DFT results

## TiSi2 [Fddd], substrate-free layer, 1.24 nm thick, parallel to the (111) plane, cell setting a shortest and c longest, 20 layers thick, Si termination top and bottom with the cut 0.28 Å above the next Si layer, ordered adsorbed N at 4.4 nm⁻² on the top side only
PBEsol on rescaled r2SCAN geometries results
density of states at the Fermi level (per atom of the conductor): 0.447 states/(eV atom)

## O vacancy with added N near the interface of amorphous SiO2 on β-Ga2O3(-201), depth 1.0 Å in β-Ga2O3 (from interface 1)
DFT (r2SCAN) results
remark: one site in one model; not checked against measurements
passivation reaction energy (negative if exothermic) exchanging atoms with N2 molecules (Fermi level at mid-gap of β-Ga2O3): 0.65 eV
passivation reaction energy (negative if exothermic) from NH3, releasing 3/2 H2 (Fermi level at mid-gap of β-Ga2O3): 1.64 eV

## clean TiC(100), ordered monolayer of the phosphonic acid C8H19O3P (R-PO(OH)2 → RPO3H* + ½ H2, R = octyl), 4.29 × 10¹⁴ molecules/cm², 2 per cell
BEEF-vdW on rev-vdW-DF2 geometries results
remark: this kind of calculation missed its lab check; such changes were mostly too negative
change in work function on coating: -0.07 eV

## clean Ge(111)-2×2 with adatoms, reaction H2S(g) → SH* + H* (dissociative adsorption; SH goes to the Ge adatom and H to the Ge rest atom) at an adatom and the nearest rest atom (bare Ge and bare Ge), 1.66 nm² cell
r2SCAN+rVV10 results
remark: not checked against measurements
adsorption energy before reaction (negative if bound): -0.31 eV
reaction energy (from the separated reactants to the product): -1.17 eV

## zircon (ZrSiO4), point defect Ga_Si
DD-RSH-CAM results
distance from the Ga atom to its nearest neighbour, O (charge +1): 1.73 Å
displacement of the Ga atom from the lattice site (charge +1): 0.33 Å
distance from the Ga atom to its nearest neighbour, O (charge 0): 1.76 Å
displacement of the Ga atom from the lattice site (charge 0): 0.22 Å
distance from the Ga atom to its nearest neighbour, O (charge -1): 1.80 Å
displacement of the Ga atom from the lattice site (charge -1): 0.00 Å

## amorphous In-Zn oxide (In:Zn = 2:1), In atom (bonded to 4 O; 3.01 Å from the defect) at an O vacancy holding one H (charge +1; as H on metal; the missing O was bonded to 2 In and 2 Zn; nearest metals Zn at 2.2 Å, Zn at 2.3 Å, In at 2.3 Å, In at 2.6 Å and In at 3.0 Å)
DFT (r2SCAN) results
remark: such values missed their lab check, which had only other elements; a learned potential made the glass
quadrupole coupling C_Q of ¹¹⁵In: -210 MHz
field-gradient asymmetry η: 0.62

## Ru(Me-amd)2(CO)2 adsorbed on Ru(0001) precovered with 4.4 C2H5 per nm², 1.59 nm² cell, Me-amd: N,N'-dimethylacetamidinate
r2SCAN+rVV10//rev-vdW-DF2 results
remark: the same calculation in rev-vdW-DF2 missed its lab check on clean surfaces; the layer rearranges into a higher form than its reference, and a lower one may exist; the search may have missed a lower arrangement of the layer
adsorption energy (negative if bound): -2.54 eV

## O-site N with added F close to the a-Al2O3/a-InGaZnO4 interface, in the amorphous InGaZnO4, 6.5 Å away from interface 1
DFT (r2SCAN) results
remark: one site in one model; includes a wider rearrangement of the stack; an unsure charge correction; its depth differs with its charge; not checked against measurements
binding energy (positive if bound) relative to a free F atom (charge +6 before and after): 5.15 eV
binding energy (positive if bound) relative to a free F atom (Fermi level at the VBM of amorphous InGaZnO4): 3.88 eV

## hexagonal BN, O_N-Mg_B associate, at the measured lattice, charge +1, spin 1/2, about Cs symmetry, nucleus: N with 3 B at 1.44 to 1.45 Å, 2.43 Å from the atom with the most spin, mean of 2 alike, the lower in isotropic coupling's size of 2 such
r2SCAN on HSE06 geometries results
remark: in a test radical the isotropic part was over 25% off the all-electron value
isotropic ¹⁴N hyperfine coupling a: 5.81 MHz
axial ¹⁴N hyperfine coupling b (A∥ = a + 2b): 1.99 MHz

## quartz (SiO2) [P3_221], point defect Cd_Si, charge +2, spin 2, about C2 symmetry, nucleus: O with 2 Si at 1.59 to 1.63 Å, 2.49 Å from the atom with the most spin, mean of 2 alike
PBEsol on HSE06 geometries results
remark: a lower, rearranged state exists; the ground state is unsure
isotropic ¹⁷O hyperfine coupling a: -1.15 MHz
axial ¹⁷O hyperfine coupling b (A∥ = a + 2b): -4.44 MHz
quadrupole coupling eQVzz/h of ¹⁷O: -3.85 MHz
net spin on the atom (in its Voronoi cell): 0.106 electrons

## a-InZnO (In:Zn = 1:5), O atom (bonded to 1 In and 3 Zn; 3.98 Å from the defect) at interstitial H (charge -1; as H on metal; nearest metals Zn at 1.6 Å, Zn at 1.8 Å, Zn at 2.2 Å, Zn at 3.3 Å and Zn at 3.3 Å)
DFT (r2SCAN) results
remark: not checked against measurements; a learned potential made the glass; usually not the lowest form at this charge; includes a lasting rearrangement of the glass; without the cell's charged background, about 0.2 eV higher per unit of positive charge; with the core hole its sign may differ
initial-state O 1s binding-energy shift (relative to its element's mean in the defect-free film): -0.38 eV
initial-state O 1s binding-energy shift (relative to the same atom without the defect): -0.13 eV

## interstitial H in amorphous In-Nb oxide (In:Nb = 5:1), Fermi level at the conduction band minimum, against ½H2
DD-PBE0 results
remark: a learned potential made the glass; not checked against measurements; single trapped electrons weren't searched, and may be lower in hybrids
standard deviation over sites of the formation energy (charge +1): 0.22 eV
standard deviation over sites of the formation energy (charge -1, counting only the hydride at -1): 0.25 eV